Q: What does DD-PBE0 give for vacant O site in amorphous InGaZnO4 (3 K/ps quench) (simulation cell of 168 atoms, sample ID 8) (remark: a learned potential made the glass; not checked against measurements; corrected for the glass's own relaxation)?
A: The long-range migration barrier from the deepest site (charge +2) is 1.78 eV.